[hybrid DFT (HSE06)] β-gallium(III) oxide, complex of Fe replacing Ga and the H interstitial (Fe(Ga)–H(i)), most stable geometry for each charge state (remark: not checked against measurements): relaxation volume ΔV_rel of the +1 charge state, Fermi energy at the valence band edge = 4.6 Å³, relaxation volume (charge state +1, electron reservoir at the CBM) = 12.0 Å³
[r²SCAN+rVV10] amorphous SiO2 surface with 4.1 OH groups per nm², loss peak (mostly the O-H stretch of hydrogen-bonded OH bonded to Mo and Si) in the infrared difference spectrum (after less before, reacting groups only, field normal to the surface, 20 cm-1 line width) of the step O-H* + O-MoOCl3* → (O)2MoOCl2* + HCl (earlier: MoOCl4 binds at O-H and loses Cl as HCl), 1.5 nm² per periodic cell (remark: such values missed their lab check in r2SCAN+rVV10; one small patch, and a learned potential made the glass; the product may have lower forms): harmonic vibrational frequency = 3478 cm⁻¹
[PBEsol ΔSCF on r²SCAN geometries] 4H-silicon carbide, complex of vanadium replacing Si and the F interstitial, 4H polytype, charge +2, on the Si site with 4 C at 1.88 to 1.89 Å, atom: V with 1 F at 1.88 Å, 4 C at 1.92 to 2.05 Å and 3 Si at 2.51 to 2.52 Å, part of the defect (remark: such values missed their lab check, which had only other elements; less sure, as charge may have moved towards the hole): 2p binding-energy shift of V with respect to vanadium (V) on a Si site, q = +1 = 0.43 eV
[HISS] baddeleyite-type hafnia, complex of a vacant O site and a vacant O site (Va(O)–Va(O)), first O site 4-coordinate by Hf, mean 2.20 Å, second O site 3-coordinate by Hf, mean 2.08 Å, spin-only moments 1 μB (charge +1) and 0 μB (charge 0) (remark: this method missed its lab check): charge-state transition level (+/0) referenced to the VBM = 4.81 eV, charge-state transition level (+/0) under the CBM = 1.77 eV
[rev-vdW-DF2] hydroxylated α-Al2O3(0001), with 15.3 bridging OH per nm², band of the bend of OH bonded to two Al (the 2nd highest in wavenumber of 4 such; one mode per cell) at the reacting site after the step O-SiMe3* + ZnEt2 → O-ZnEt* + SiMe3Et (earlier: SiMe3(NMe2) binds at O-H and loses NMe2 as HNMe2), 1.4 nm² cell (remark: not checked against measurements; the product may have lower forms): out-of-plane IR intensity per cell = 19 km/mol
[optB88-vdW on rev-vdW-DF2 geometries] bare Ta(110) surface, ordered monolayer of the carboxylic acid C7HF5O2 (R-COOH → RCOO* + ½ H2, R = pentafluorophenyl) (remark: not checked against measurements; a small difference, which magnifies errors; at one density or more, a carboxylate has bent over, and binds through its carbon too): reaction energy per additional molecule as coverage goes from 3.26 to 3.72 nm⁻² (negative if favourable) = -2.1 eV, reaction energy per additional molecule as coverage goes from 3.72 to 4.35 nm⁻² (negative if favourable) = -3.5 eV
[PBEsol on HSE06 geometries] c-silicon, complex of N on a lattice site and S on a lattice site (N(Si)–S(Si)), charge 0, spin 1/2, about C3v symmetry, nucleus: Si with 4 Si at 2.35 to 2.38 Å, 3.8 Å from the atom with the most spin, mean of 6 alike (remark: the cell is far too small for this state; sensitive to the k-mesh): net spin within the atom's Voronoi cell = 0.011 electrons
[PBEsol ΔSCF on r²SCAN+rVV10 geometries] bare hexagonal La2O3(0001), F atom (bonded to Mo, and to La of the surface) of intact adsorbed MoF6, coverage 0.83 per nm² (remark: its lab check passed, but had no case like this; partly dissociated, with a bond stretched by over 18%; at best metastable, as a reacted form is lower; a bond of the surface opens; a little less sure, as it converged slowly): F 1s BE (vs. E_vac of the adsorbate-free surface, one-point calibration to experiment) = 689.19 eV
[r²SCAN+rVV10] F-covered bixbyite In2O3(111) with 3.4 F atoms per nm², ligand transfer F* + AlCl(CH3)2 → Cl* + AlF(CH3)2, which hands Cl to a top In atom (originally bonded to 3 O and 3 F), 1.78 nm² slab cell: bond distance of the new Cl–In bond in the final state = 2.62 Å
[rev-vdW-DF2] bare rutile SnO2(110), ordered monolayer of the thiol C7H8S (R-SH → RS* + H*, R = benzyl, H* on a surface anion), 4.66 molecules per nm², 2 per cell (remark: sensitive to the slab's thickness): mean number of adsorbate–substrate bonds = 1 per molecule, average length of the bonds between the molecule's sulfur and surface tin = 2.56 Å
[r²SCAN+rVV10 on r²SCAN geometries] an extra Ni atom in amorphous MgAl2O4, charge +3, Fermi level at mid-gap, mean over cells' lowest sites (remark: not checked against measurements; a learned potential made the glass; charge or spin leaves the guest in some cells): solution energy with bulk nickel as the reference state = 4.48 eV, solution energy relative to a free Ni atom = -0.37 eV
[DD-PBE0 on HSE06 geometries] wurtzite AlN [P63mc], B on Al's site next to Si on Al's site, charge 0, spin 1/2, about C1 symmetry, nucleus: Al with 4 N at 1.89 to 1.92 Å, 3.11 Å from the atom with the most spin (remark: the isotropic part lacks core polarization): isotropic component of the aluminum-27 hyperfine interaction = 22.8 MHz, ²⁷Al anisotropic hyperfine constant b (A∥ = a + 2b) = 1.53 MHz
[r²SCAN+rVV10] clean GaSb(110), reaction PH2C(CH3)3(g) → PHC(CH3)3* + H* (dissociative adsorption; PHC(CH3)3 goes to the Ga atom and H to the Sb atom) at two bonded surface atoms (bare Ga and bare Sb), 1.58 nm² cell: R(P-Ga) in the transition-state geometry, new bond = 2.37 Å, R(H-Sb) in the transition-state geometry, new bond = 1.87 Å, R(P-H) in the transition-state geometry, bond broken = 1.96 Å, lower bound on the TS imaginary frequency = 674 cm⁻¹
[HSE06 ΔSCF on r²SCAN+rVV10 geometries] (0001)-oriented wurtzite-phase ZnO, surface-hydroxylated to 5.6 bridging OH groups/nm², surface O atom (bonded to 2 H and Zn; donating an H bond to I, donating an H bond to O; 0.6 Å above the adsorbate-free surface's top heavy atom) beside reacted SiH2I2 (split into SiH2 (on O) and 2 × I (on Zn)), at a coverage of 0.92/nm² (remark: its lab check passed, but had no case like this; the slab has an unscreened polarization field; the slab's own field lowers the top's lines by roughly 0.2 eV against the substrate's; other products may be lower): O 1s BE (vs. E_vac of the adsorbate-free surface, one-point calibration to experiment) = 536.31 eV, O 1s relative binding energy (substrate line set to zero) = 3.20 eV
[PBEsol on r²SCAN geometries] GaN(10-10) with a single NH2 on each outermost Ga and a single H on each outermost N, recoil ejection of NH2 from the surface, surface-normal impulse toward the vacuum on all of NH2, linked to the slab by 1 N–Ga bond, its N located 0.73 Å below the uppermost atom, 0.99 nm² cell at 0 K (remark: not checked against measurements): frozen-fragment dissociation energy for loss of neutral NH2 = 4.24 eV
[r²SCAN+rVV10] monolayer H-terminated Ge(111) (one H per top Ge atom) after uptake of a further 4.8 H atoms per nm², 1.25 nm² slab cell (remark: a rebuilt layer, which a real surface needn't reach): number of broken back bonds per cell = 3
[hybrid DFT (HSE06)] HZO [Pc], complex of Sr replacing Hf and Ta replacing Hf (Sr(Hf)–Ta(Hf)), polar orthorhombic phase, Hf and Zr in alternate (001) planes, charge -2, spin 1/2, about C1 symmetry, nucleus: Hf with 7 O at 2.03 to 2.26 Å, 3.75 Å from the atom with the most spin (remark: hardly checked against measurements for such a metal; the isotropic part lacks core polarization): Hf-177 isotropic HFCC = 2.57 MHz, dipolar ¹⁷⁷Hf hyperfine coupling constant T (A∥ = a_iso + 2T) = 0.38 MHz
[DFT (LDA)] cubic rocksalt (B1) ZnO with sodium and scandium substituting 8.33% and 8.33% of the cations, respectively, zero pressure, one Zn40Na4Sc4O48 SQS (remark: not checked against measurements): a lattice parameter = 4.247 Å
[DFT (r2SCAN)] periclase (magnesia), complex of N replacing O and Na replacing Mg (N(O)–Na(Mg)), charge +4, Cs symmetry, atom: the defect's N, with 3 O, 3 Mg and 1 Na as neighbours: highest local vibrational mode (LVM) frequency with only this atom allowed to move = 824 cm⁻¹, ν̃_E (intermediate-stiffness axis, all other atoms fixed) = 651 cm⁻¹, single-atom vibrational frequency in the softest direction with all other atoms frozen = 630 cm⁻¹
[optB88-vdW//rev-vdW-DF2] the reaction Al(acac)(CH3)2* → Al(acac)(CH3)* + CH3* on Ru(10-11), acac: acetylacetonate (remark: this method puts whole depositions too far uphill): reaction energy relative to isolated adsorbed species, without coadsorbate interactions = -0.57 eV
[ωB97M-V/SMD//B3LYP-D4] Si–N bond cleavage by aqueous H2F3⁻ in the silicon nitride cluster model Si(OH)F2-NHSiH3, 3 extra explicit H2O, [etchant] = 1 M, associative pathway (remark: this method missed its lab check; ωB97M-V's Si-N barriers are far below those from measured etch rates): gas-phase electronic contribution to ΔG‡ at 25 °C = -107.1 kJ/mol, contribution of implicit solvation to the free energy of activation at 25 °C = 59.8 kJ/mol, zero-point vibrational energy (ZPVE) contribution to the Gibbs energy of activation at 25 °C = 12.4 kJ/mol, thermal enthalpy contribution to ΔG‡ at 25 °C = -2.0 kJ/mol, entropy term (-TΔS) of the free energy barrier at 25 °C = 60.8 kJ/mol
[DFT (r2SCAN)] niobium disilicide [P6222], Ge interstitial (Ge(i)) (remark: not checked against measurements; it pushes an atom of Si off its site): E_sol(Ge) vs. bulk Ge = 3.65 eV
[r²SCAN+rVV10] Sr-doped tetragonal (P42/nmc) Hf0.5Zr0.5O2 with Sr on 6.25% of cation sites and compensating vacancies on 3.12% of O sites, lattice-matched to the polar phase's (111) plane under -2% biaxial strain, own minimum-energy orientation, cation disorder from a single Hf15Zr15Sr2O62 SQS (remark: this method missed its lab check; the tetragonal cell is distorted, and is tetragonal only on average): film energy relative to the polar orthorhombic phase (Pca2_1) film = -37.0 meV per formula unit
[RPBE ΔSCF on r²SCAN+rVV10 geometries] bare Mo(110), Ti atom (bonded to 4 I, and to 4 Mo of the surface) of intact adsorbed TiI4, coverage 0.89 per nm² (remark: its lab check passed, but had no case like this; partly dissociated, with a bond stretched by over 18%; its calibration, in a metal, may not carry over; at best metastable, as a reacted form is lower; less sure for a transition metal in a compound): E_B(Ti 2p3/2) (E_F = 0, calibrated to one experimental line) = 453.88 eV